{"compound": "Zr2La2As2O3", "space_group": "I4/mmm, No. 139", "method": "r2SCAN", "compression modulus [GPa]": 90}
{"compound": "U2MnSi3", "space_group": "Pmm2", "method": "r2SCAN", "formation energy [eV per atom]": -0.40}